Computed values

Formula; System; Theory; Remark; Initial-state energy, EIS, with the lone neutral dangling bond and H2 in the gas phase as the energy zero [eV]
a Ga dangling bond (backed by three N) near the interface of Al2SiO5 on GaN(0001); 0.9 Å into the GaN from interface 1, the Ga face, (0001), of GaN against Al2SiO5, total charge 0, reaction: among the atoms of Ga• + H2, a step that breaks H-H and forms Ga-H; HSE06; "one path at one site in one model; not checked against measurements"; 1.10